Calculated properties

a-W68Si32 (at.%) | r²SCAN (remark: a learned potential made the glass) | vibrational specific heat (harmonic, T = 500 K) 0.179 J/g·K | vibrational specific heat (harmonic, T = 600 K) 0.181 J/g·K
amorphous W79N21 | r²SCAN (remark: a learned potential made the glass; some cells are partly ordered) | vibrational specific heat (harmonic, T = 500 K) 0.160 J/g·K | vibrational specific heat (harmonic, T = 600 K) 0.162 J/g·K
a-(HfO2)0.59(SiO2)0.41 | r2SCAN+rVV10 (remark: a learned potential made the glass) | vibrational specific heat (harmonic, T = 500 K) 0.425 J/g·K | vibrational specific heat (harmonic, T = 600 K) 0.445 J/g·K
a-(SiO2)0.639(SrO)0.33(Al2O3)0.031 | r2SCAN+rVV10 (remark: a learned potential made the glass) | vibrational specific heat (harmonic, T = 500 K) 0.740 J/g·K | vibrational specific heat (harmonic, T = 600 K) 0.779 J/g·K
a-(ZnO)0.845(In2O3)0.07(MgO)0.086 | r2SCAN+rVV10 (remark: a learned potential made the glass) | vibrational specific heat (harmonic, T = 500 K) 0.552 J/g·K | vibrational specific heat (harmonic, T = 600 K) 0.566 J/g·K
amorphous Si76La24 oxide | r2SCAN+rVV10 (remark: a learned potential made the glass) | vibrational specific heat (harmonic, T = 500 K) 0.692 J/g·K | vibrational specific heat (harmonic, T = 600 K) 0.731 J/g·K
a-(ZrO2)0.947(Ta2O5)0.053 | r2SCAN+rVV10 (remark: a learned potential made the glass) | vibrational specific heat (harmonic, T = 100 K) 0.167 J/g·K | vibrational specific heat (harmonic, T = 150 K) 0.263 J/g·K | vibrational specific heat (harmonic, T = 200 K) 0.337 J/g·K | vibrational specific heat (harmonic, T = 250 K) 0.392 J/g·K | vibrational specific heat (harmonic, T = 300 K) 0.432 J/g·K | vibrational specific heat (harmonic, T = 400 K) 0.482 J/g·K
a-(Al2O3)0.379(GeO2)0.552(SiO2)0.069 | r2SCAN+rVV10 (remark: a learned potential made the glass) | vibrational specific heat (harmonic, T = 500 K) 0.783 J/g·K | vibrational specific heat (harmonic, T = 600 K) 0.822 J/g·K
a-As10Te30Se60 (at.%) | r2SCAN+rVV10 (remark: a learned potential made the glass) | vibrational specific heat (harmonic, T = 100 K) 0.206 J/g·K | vibrational specific heat (harmonic, T = 150 K) 0.234 J/g·K | vibrational specific heat (harmonic, T = 200 K) 0.248 J/g·K | vibrational specific heat (harmonic, T = 250 K) 0.254 J/g·K | vibrational specific heat (harmonic, T = 300 K) 0.258 J/g·K | vibrational specific heat (harmonic, T = 400 K) 0.262 J/g·K
a-In18Ge30Te52 (at.%) | r2SCAN+rVV10 (remark: a learned potential made the glass) | vibrational specific heat (harmonic, T = 500 K) 0.227 J/g·K | vibrational specific heat (harmonic, T = 600 K) 0.228 J/g·K
amorphous Bi61Al32Ta7 oxide | r2SCAN+rVV10 (remark: a learned potential made the glass) | vibrational specific heat (harmonic, T = 500 K) 0.331 J/g·K | vibrational specific heat (harmonic, T = 600 K) 0.341 J/g·K
a-Si37Te40Se23 (at.%) | r2SCAN+rVV10 (remark: a learned potential made the glass) | vibrational specific heat (harmonic, T = 500 K) 0.301 J/g·K | vibrational specific heat (harmonic, T = 600 K) 0.305 J/g·K